Computed values

[DFT-PBEsol] Sc4SeTe2 (R-3m), +1% biaxial strain in the (11-20) plane, other dimensions held: electronic density of states near the Fermi level (within about 0.2 eV) = 1.055 states/eV per atom, total energy per atom referenced to zero strain = 2.332 meV/atom, average in-plane stress (tensile positive) = 1.620 GPa
[r2SCAN+SOC] HoInSe₂ (holmium indium selenide) (R-3m): electronic density of states near the Fermi level (within about 0.2 eV) = 0.579 states/eV per atom, largest local spin magnetic moment μ_spin = 3.700 μ_B, maximum on-site orbital magnetic moment (absolute value) = 1.012 μ_B
[DFT-PBEsol] WGeO₄ (P4/mmm): electronic density of states near the Fermi level (within about 0.2 eV) = 0.541 states/eV per atom
[OFR2] Nb₂BiS₆ (niobium bismuth sulfide) (C2/m): electronic density of states near the Fermi level (within about 0.2 eV) = 0.157 states/eV per atom
[DFT-PBEsol] SnHg₄Se₂Te₃ (R3m) (remark: doubtful): electronic density of states near the Fermi level (within about 0.2 eV) = 0.295 states/eV per atom
[DFT-PBEsol] Rh-Ni-Al compound Rh₄NiAl₅ (P4/mmm): electronic density of states near the Fermi level (within about 0.2 eV) = 0.367 states/eV per atom, Hill shear modulus = 95.71 GPa, E_VRH = 248.3 GPa, elastic stiffness coefficient c11 = 307.4 GPa, elastic stiffness coefficient c12 = 137.2 GPa, elastic stiffness coefficient c13 = 169.4 GPa
[r2SCAN+SOC] Sc-Pt-Cu compound Sc₂PtCu₂ (I4/mmm), under uniaxial strain of -0.8% in the [110] direction: electronic density of states near the Fermi level (within about 0.2 eV) = 0.358 states/eV per atom
[r2SCAN+D3(BJ)] SO₂ (P4₂/mnm): electronic density of states near the Fermi level (within about 0.2 eV) = 0.102 states/eV per atom, structural energy difference relative to the Aea2 form = 1186 meV/atom
[DFT-PBEsol] FeCoNi₂B₄ (iron cobalt nickel boride) (Pm), under uniaxial strain of -1.5% in the [100] direction: electronic density of states near the Fermi level (within about 0.2 eV) = 0.412 states/eV per atom, total energy per atom referenced to zero strain = 2.117 meV/atom, uniaxial stress (tension positive) = -5.985 GPa
[DFT-PBEsol] Sc₃Sn₃Si₂ (scandium tin silicide) (P-62m), strained +5.4% in shear between [1-100] and [11-20]: electronic density of states near the Fermi level (within about 0.2 eV) = 0.484 states/eV per atom, total energy per atom referenced to zero strain = 0.551 meV/atom, τ_shear = 0.723 GPa
[DFT-PBEsol] VSiCSn (Pmm2): electronic density of states near the Fermi level (within about 0.2 eV) = 0.761 states/eV per atom, electron spin polarization in an energy window around E_F = 61.92 %, largest local spin magnetic moment μ_spin = 2.109 μ_B
[DFT-PBEsol] Lu-Ag-Cu-Al compound LuAgCuAl (F-43m): electronic density of states near the Fermi level (within about 0.2 eV) = 0.366 states/eV per atom, Fermi-surface average of v_F = 6.715 10⁵ m/s, Hill shear modulus = 26.38 GPa, E_VRH = 73.04 GPa, elastic stiffness coefficient c11 = 131.7 GPa, elastic stiffness coefficient c12 = 92.36 GPa
[DFT (LDA)] Cu5Pt3 (P4/mmm): electronic density of states near the Fermi level (within about 0.2 eV) = 0.578 states/eV per atom
[DFT-HSE06] Ni-Ag-Sn compound Ni₅Ag₂Sn (I4/mmm): electronic density of states near the Fermi level (within about 0.2 eV) = 0.293 states/eV per atom
[TASK] PdNiGe₂ (palladium nickel germanide) (P2₁/m), under uniaxial strain of -3.6% in the [001] direction: electronic density of states near the Fermi level (within about 0.2 eV) = 0.281 states/eV per atom
[TASK] HfZrTaS₆ (hafnium zirconium tantalum sulfide) (R3), cell parameters taken from HfZrTaSe₆: electronic density of states near the Fermi level (within about 0.2 eV) = 0.524 states/eV per atom
[DFT-PBEsol] Rh4Ni (R-3m): electronic density of states near the Fermi level (within about 0.2 eV) = 1.461 states/eV per atom, electron spin polarization in an energy window around E_F = -11.63 %, largest local spin magnetic moment μ_spin = 0.465 μ_B
[DFT-PBEsol] W-Ir compound WIr₅ (Amm2), (100) plane strained biaxially by +2.4%: electronic density of states near the Fermi level (within about 0.2 eV) = 0.800 states/eV per atom, total energy per atom referenced to zero strain = 33.76 meV/atom, average in-plane stress (tensile positive) = 15.02 GPa
[BEEF-vdW] Hf2V3Fe (R-3m): electronic density of states near the Fermi level (within about 0.2 eV) = 0.977 states/eV per atom
[DFT (LDA)] AlB2-type MgB2 (P6/mmm): electronic density of states near the Fermi level (within about 0.2 eV) = 0.233 states/eV per atom, Fermi-surface average of v_F = 8.420 10⁵ m/s
[DFT (LDA)] CaYSe₂ (calcium yttrium selenide) (R-3m): electronic density of states near the Fermi level (within about 0.2 eV) = 0.360 states/eV per atom, Fermi-surface average of v_F = 6.391 10⁵ m/s
[SOGGA] Pt-Pd-Ni compound Pt₄PdNi (Cmmm): electronic density of states near the Fermi level (within about 0.2 eV) = 1.307 states/eV per atom, electron spin polarization in an energy window around E_F = -16.56 %, largest local spin magnetic moment μ_spin = 0.818 μ_B
[DFT-PBEsol] Ni₃N (nickel nitride) (P6₃22): electronic density of states near the Fermi level (within about 0.2 eV) = 0.598 states/eV per atom, Hill shear modulus = 83.64 GPa, E_VRH = 223.9 GPa, elastic stiffness coefficient c11 = 331.2 GPa, elastic stiffness coefficient c12 = 178.9 GPa, elastic stiffness coefficient c13 = 184.5 GPa
[DFT-r2SCAN] Ag3Co3Al (R3m), spins ferromagnetic: electronic density of states near the Fermi level (within about 0.2 eV) = 0.588 states/eV per atom, electron spin polarization in an energy window around E_F = -52.03 %, largest local spin magnetic moment μ_spin = 2.057 μ_B
[DFT (LDA)] Yb-Ag-Au-In compound Yb₂AgAuIn₄ (Amm2), +3% strain along [010], no Poisson relaxation: electronic density of states near the Fermi level (within about 0.2 eV) = 0.349 states/eV per atom
[DFT-PBEsol] Hf₂NbSb (hafnium niobium antimonide) (Ama2), cell parameters taken from Ti₂NbSb: electronic density of states near the Fermi level (within about 0.2 eV) = 1.059 states/eV per atom
[optB88-vdW] Mg-Pt-Sn compound Mg₃Pt₂Sn₂ (R-3m): electronic density of states near the Fermi level (within about 0.2 eV) = 0.275 states/eV per atom
[SCAN+rVV10] LaZrP₂ (lanthanum zirconium phosphide) (R-3m): electronic density of states near the Fermi level (within about 0.2 eV) = 0.386 states/eV per atom, Fermi-surface average of v_F = 6.186 10⁵ m/s
[DFT (LDA)] AgSe (silver selenide) (I4/m), +2.4% strain along [001], no Poisson relaxation: electronic density of states near the Fermi level (within about 0.2 eV) = 0.362 states/eV per atom
[MVS] MgMnSi (magnesium manganese silicide) (P4/nmm), +2.4% strain along [001], no Poisson relaxation: electronic density of states near the Fermi level (within about 0.2 eV) = 0.556 states/eV per atom, electron spin polarization in an energy window around E_F = 0.11 %, largest local spin magnetic moment μ_spin = 2.898 μ_B
[DFT-PBEsol] ZnRhTe (zinc rhodium telluride) (F-43m), biaxially strained by +2.4% in the (110) plane, cell otherwise fixed: electronic density of states near the Fermi level (within about 0.2 eV) = 0.502 states/eV per atom, Fermi-surface average of v_F = 5.894 10⁵ m/s, total energy per atom referenced to zero strain = 15.81 meV/atom, average in-plane stress (tensile positive) = 5.434 GPa
[DFT-PBEsol] BaLaFe₂O₅ (barium lanthanum iron oxide) (P4/mmm): electronic density of states near the Fermi level (within about 0.2 eV) = 0.415 states/eV per atom, electron spin polarization in an energy window around E_F = -37.04 %, largest local spin magnetic moment μ_spin = 3.076 μ_B